1. tetragonal Ga2Te5 (space group I4/m, #87): DFT (PBEsol) hole effective mass mh* harmonically averaged over directions 0.297 m₀, shear modulus (VRH average) 19.90 GPa, aggregate Young's modulus Y (VRH) 46.18 GPa, elastic stiffness constant C11 49.79 GPa, elastic stiffness constant C12 1.88 GPa, elastic stiffness constant C13 9.63 GPa
2. triclinic Al2Ga2S2TeSe3 (space group P1, #1): DFT (r2SCAN) hole effective mass mh* harmonically averaged over directions 0.558 m₀, shear modulus (VRH average) 21.91 GPa, aggregate Young's modulus Y (VRH) 53.87 GPa, GaAlSSe2–GaAlSTe2 mixing energy (Cc endmembers as reference) 4.623 meV per atom, polycrystalline Poisson's ratio ν (Hill average) 0.229, longitudinal sound speed in the polycrystalline material 3.922 km s⁻¹